Simulation summary

CuRhS3Sr (P-31m) / r²SCAN / heat of formation: -1.05 eV/atom
MgNiO10SnTi3 (P-1) / HSE / heat of formation: -2.63 eV/atom
Mn13O39Pb7Sr6 (P1) / HSE / heat of formation: -1.73 eV/atom
Ga4Pt5Y2 (Pnnm) / r²SCAN / heat of formation: -1.00 eV/atom
Al2La2O12Sc2SiSr (I41/acd) / HSE / heat of formation: -3.42 eV/atom
GeIr4Ni9Te25 (P3) / r²SCAN / heat of formation: -0.23 eV/atom
AlMnN2 (I-42d) / r2SCANh / heat of formation: -0.89 eV/atom
In18RuMoReO36 (P3) / r²SCAN / heat of formation: -1.79 eV/atom
HfI4 (C2/c) / r2SCAN+rVV10 / heat of formation: -1.02 eV/atom; vs measured: formation enthalpy -493.7 kJ/mol, or -1.023 eV/atom (298.15 K)
S9Sc8Si2Th (C2/m) / r²SCAN / heat of formation: -1.89 eV/atom
CFe15Pd44 (P4/m) / r²SCAN / heat of formation: -0.08 eV/atom
Ca12GeHf5O24 (P2/m) / r²SCAN / heat of formation: -3.38 eV/atom
KLaO2 (R-3m) / r2SCAN+rVV10 / heat of formation: -2.92 eV/atom
Si5Y8 (I4/mcm) / r²SCAN / heat of formation: -0.74 eV/atom
LaNb7O19 (P-6c2) / r²SCAN / heat of formation: -3.01 eV/atom
MoNiO4 (P-1) / r2SCAN+U+rVV10 / heat of formation: -1.72 eV/atom; vs measured: MoNiO4 (C2/m): formation enthalpy -251.3 kcal/mol (298 K)
Ce2Cu3N6O6Sr10 (C2/m) / r²SCAN / heat of formation: -1.81 eV/atom
Ag20Bi2RhThF32 (I-42m) / r²SCAN / heat of formation: -1.64 eV/atom
CN2Zn (I-42d) / HSE / heat of formation: 0.29 eV/atom
O2Se (P212121) / r2SCAN+rVV10 / heat of formation: -0.73 eV/atom; vs measured: O2Se (tetragonal, P42/mbc): formation enthalpy -225.4 kJ/mol (298.15 K)
Al3CoO6 (Ia-3) / r²SCAN / heat of formation: -2.76 eV/atom
O8Pd6Y (Fm-3m) / r²SCAN / heat of formation: -1.14 eV/atom
As2K3LiMgNiS2 (P2221) / r²SCAN / heat of formation: -1.01 eV/atom
HfNiSn (P42/mmc) / r²SCAN / heat of formation: -0.46 eV/atom